DFT results

At the LDA level, zinc-site iron (FeZn) (next to 4 Se) in SSe₂Zn₃ (space group P31m, trigonal) (1 in 18) shows a net spin magnetization integrated over the cell of 4.002 Bohr magnetons and a maximum local spin moment of 3.080 Bohr magnetons.
At the PBEsol+DMFT level, a (100) film of Mn2Ga5 (about 9 Å thick) shows a theoretical energy gap of 0.00 eV.
According to GGA-PBEsol, the (1 0 0) surface plane of CoPRh (space group P4/nmm, tetragonal) (8.8 Å film) has an electron work function of 5.03 eV.
According to HSE06, Al₃OS₂Y₉ (space group P3̄m1, trigonal) has a V/N of 24.6 Å^3/atom.
At the MACE-MPA-0 (machine-learned potential) level, Zr8Sn (space group I4/mmm) shows a bulk elastic modulus of 94 GPa.
According to GGA-PBEsol, the (1 0 0) surface plane of As₂GdNi₄ (space group P4₂/mnm, tetragonal) (3.6 Å film) has a net spin moment of 1.01 μB/atom.
According to MS0, the (1 0 1) surface plane of Ni₃WZn₂ (space group P4/mmm, tetragonal) (7.7 Å film) has a D(E) averaged from about 0.2 eV below to about 0.2 eV above EF of 0.606 states/eV per atom.
At the r²SCAN level, strontium-site calcium (CaSr) (site 2 of 2) in CoFe₂O₉Sr₃ (space group P3̄m1, trigonal) (1 in 9) shows a lattice parameter a of 5.377 Å, a cell parameter along the c axis of 6.585 Å, a doped-site bond distance d_avg, averaged over the 12 nearest neighbours of 2.659 Å and a relative change in volume per atom of -0.625 %.
At the HSE06 level, the (112̄0) surface plane of ordered Cd₀.₈Hg₀.₂S₀.₈Se₀.₂ (space group R3m, rhombohedral) (8.3 Å film) shows a theoretical lowest direct bandgap of 2.260 eV.
At the PET-OMAD-S (machine-learned potential) level, tin-site gallium (GaSn) in CuPd₂Sn (space group P4/mmm, tetragonal) (1 in 8) shows a ΔE_sub of -0.32 eV.
According to HISS+SOC, HgPb₂S₅Sn₂ (space group Cm, monoclinic) has a theoretical energy gap of 0.98 eV.
According to GGA-PBEsol, NaRhSe₂ (space group R3̄m, rhombohedral) (remark: doubtful) has a one-third of the trace of the high-frequency dielectric tensor of 14.98 and an isotropically averaged refractive index n(λ → ∞) of 3.870.